Calculated properties

crystal; space group; system; method; remark; result
Nb2CS2; -; Sb substituting for S in a sheet, 25% Sb; LDA; doubtful; workfunction 5.86 eV
2H-silver gallate; P63/mmc; N_O defect, 25% N-doped; rSCAN; -; calculated energy separation between the highest filled and lowest empty states 0.000 eV